Simulation summary

wurtzite zinc selenide by PBE+D3(BJ) => calculated band gap 1.3 eV; vs experiment: band gap = 2.83 eV (wurtzite, 300 K)
orthorhombic TiTaSi4 (space group Amm2), (001)-plane biaxial strain: +1.5% by GGA-PBE => calculated band gap 0.0 eV
tetragonal GaTiTaO6 (space group P42nm) by HSE06 hybrid DFT => calculated band gap 3.4 eV
Tl (space group Fm-3m), +1.5% shear strain between [001] and [110] by WC => calculated band gap 0.0 eV; vs experiment: unstrained Tl (hexagonal): band gap = 0 eV (metallic, no gap)
tetragonal RbSrClI2 (space group P4/mmm), pressure: 4 GPa by HSE06 hybrid DFT => calculated band gap 4.8 eV
antifluorite rubidium sulfide, pressure: 3 GPa by PBEsol+D3(BJ) => calculated band gap 2.3 eV
Cu2SnS3 (space group Cc), +2.4% biaxial strain in the (001) plane by r2SCAN+D3(BJ) => calculated band gap 0.0 eV
tetragonal YSi2TaO8 (space group I-4m2) by PBE0@PBE => calculated band gap 6.2 eV